{"formula": "hydroxylated (001) surface of monoclinic HfO₂ with 7.6 bridging OH groups per nm²", "case": "Hf atom (bonded to 3 N and 2 C, and to 2 O of the surface) of intact adsorbed HfCp(NMe2)3, coverage 0.95 per nm²", "xc": "PBEsol ΔSCF on r²SCAN+rVV10 geometries", "remark": "its lab check passed, but had no case like this; partly dissociated, with a bond stretched by over 18%; its calibration, in a metal, may not carry over; at best metastable, as a reacted form is lower; less sure for a transition metal in a compound", "Hf 4f7/2 binding energy (referenced to the vacuum level of the adsorbate-free surface, calibrated to one measured line) [eV]": 20.36}